r2SCAN with HSE06 band edges run on trigonal Li₂HfF₆ (lithium hexafluorohafnate) [P3̄1m], Vac_Li center finished: number of unpaired electrons per defect of charge +1 = 0.00, number of unpaired electrons per defect of charge 0 = 1, number of unpaired electrons per defect of charge -1 = 0.00
r2SCAN with HSE06 band edges run on CdSiAsP [I212121], P vacancy (remark: further charges may be stable) finished: emission FWHM at 300 K for electron capture in charge state 0 = 0.28 eV
r2SCAN+rVV10 with HSE06 band edges run on monoclinic Ag₂HgS₂SnTe₂ [C2], Vac_S center, in the growth regime where the defect forms most readily (remark: further charges may be stable) finished: E_form (EF at midgap) = 0.97 eV
r2SCAN meta-GGA run on orthorhombic Rh₃Si₄ [Pnma], (001) facet, outermost layer Si, subsurface Rh finished: direction-averaged surface stress (tensile positive) = 1.2 N/m
r2SCAN meta-GGA run on cubic LiSbF₄ (lithium tetrafluoroantimonate(III)) [P2₁3], (210) facet, outermost layer F, subsurface Sb, from the bulk band edges finished: IP = 7.15 eV
r2SCAN meta-GGA run on orthorhombic GaMg₂N₄Sb [Pmn2₁], (110) facet, outermost layer GaN, subsurface MgN finished: surface energy σ = 1.44 J m⁻²
HSE06 hybrid DFT run on cubic C (carbon) [Fd3̄m], Sn_C–Ge_C complex (remark: Ge_C–Sn_C(+2) may not be converged) finished: E_bind for p-type limit, EF = Ev (energy released on pairing) = -1.77 eV
r2SCAN meta-GGA run on baddeleyite (zirconium(IV) oxide), La_Zr–Al_Zr complex finished: minimum energy found with respect to the nearest pair for charge -2 and defect–defect distance 4.56 Å = 0.56 eV
r2SCAN meta-GGA run on eta-trimanganese dinitride, (110) facet, outermost layer Mn₃N₂, subsurface Mn₃N₂ finished: m_loc of the uppermost Mn sites = 3.49 μB
r2SCAN+rVV10 run on rhombohedral HfI₆In₂ [R3̄] finished: depth of the monolayer conduction band minimum below the vacuum level = 3.75 eV, overall nucleus-to-nucleus thickness of the 2D sheet = 3.30 Å, lattice strain on going from bulk to free-standing monolayer = -0.3 %, bulk interlayer spacing = 6.43 Å, shortest interlayer contact = 4.03 Å
HSE06 hybrid DFT run on monoclinic gallium sesquioxide, Li_Ga–C_O complex finished: metastable (3+/2+) CTL above the VBM = 2.26 eV, metastable (3+/2+) CTL below the CBM = 1.93 eV, metastable (2+/+) CTL above the VBM = 3.68 eV, metastable (2+/+) CTL below the CBM = 0.51 eV
r2SCAN+rVV10 run on C6H4Ag2N4 [P21/c] finished: E_exf = 22.6 meV/Å², E_exfoliation = 79 meV/atom, monolayer E_vac − E_VBM = 5.19 eV, depth of the monolayer conduction band minimum below the vacuum level = 1.55 eV, overall nucleus-to-nucleus thickness of the 2D sheet = 1.86 Å
r2SCAN+rVV10 with HSE06 band edges run on orthorhombic Cd₂HgS₂Se [Cmc2₁], Vac_Hg center (remark: further charges may be stable) finished: number of unpaired electrons per defect of charge +2 = 0.00, number of unpaired electrons per defect of charge -1 = 1, number of unpaired electrons per defect of charge -2 = 0.00
r2SCAN meta-GGA run on monoclinic Ba₈Ca₂Mg [C2/m], (010) facet, outermost layer Ba₈Ca₂Mg, subsurface Ba₈Ca₂Mg finished: outward relaxation of surface Ca atoms relative to the slab center = -0.18 Å, outward relaxation of surface Mg atoms relative to the slab center = -0.35 Å
r2SCAN meta-GGA run on tetragonal Ir₄La₅Sn₁₀ [P4/mbm], (100) facet, outermost layer Sn, subsurface La finished: mean specific surface energy = 1.08 J m⁻², azimuthally averaged mean surface stress (tensile > 0) = 1.6 N/m
r2SCAN with HSE06 band edges run on tetragonal cadmium diphosphide, Vac_P center, Wyckoff site 8b, x = 0.02, y = 0.02, z = 0.63, growth conditions minimizing the defect formation energy (remark: further charges may be stable) finished: defect formation energy ΔHD,q (q = +1, EF = EV) = 1.23 eV, defect formation energy ΔHD,q (q = 0, EF = EV) = 2.07 eV, defect formation energy ΔHD,q (q = -1, EF = EV) = 3.16 eV
r2SCAN meta-GGA run on Cu₂Zn₀.₁₂₅Mg₀.₈₇₅SiS₄ [Pmn2₁], random solid solution finished: average volume per atom = 18.5 Å3/atom
r2SCAN meta-GGA run on wurtz-stannite Ag₂CdS₄Si, Vac_S[0] center, under S-rich growth conditions, 2a site at x = 0, y = 0.68, z = 0.31 finished: defect formation energy = 2.30 eV
r2SCAN+rVV10 with HSE06 band edges run on MgHg3S4 [P-43m] finished: p-type pinning level above the valence band edge = 0.27 eV, depth of the n-type pinning level below EC = -0.46 eV
r2SCAN meta-GGA run on tetragonal GeO₈Zr₃ [I4̄2m], Vac_Zr[0] center, 4d site (0, 0.5, 0.25), under Zr-rich conditions finished: defect formation energy = 16.06 eV
r2SCAN meta-GGA run on bixbyite diindium trioxide [Ia3̄], Vac_In–Hf_In complex (remark: the host may rearrange around Hf_In–v_In(+1)) finished: E_bind for Hf_In[+] + Vac_In[0] -> (Hf_In-Vac_In)[+] (energy released on pairing) = 0.52 eV
r2SCAN meta-GGA run on ZrFe₀.₅Co₀.₅Si [Pnma], random solid solution finished: average sphere-integrated spin moment magnitude per Zr atom = 0.06 μB, average sphere-integrated spin moment magnitude per Fe atom = 2.33 μB, average sphere-integrated spin moment magnitude per Co atom = 0.76 μB
r2SCAN meta-GGA run on rhombohedral Ca₃WO₆ (tricalcium tungstate) [R3̄], (112̄0) facet, outermost layer half a plane of O, subsurface 2 Ca, 2 O and Ca, from the bulk band edges finished: electron affinity χ = 1.30 eV
r2SCAN with HSE06 band edges run on cubic InIrMgZr [F4̄3m], C_In center, in the growth regime where the defect forms most readily finished: defect formation energy ΔHD,q (q = +1, EF = EV) = 4.12 eV, defect formation energy ΔHD,q (q = 0, EF = EV) = 3.81 eV, defect formation energy ΔHD,q (q = -1, EF = EV) = 3.85 eV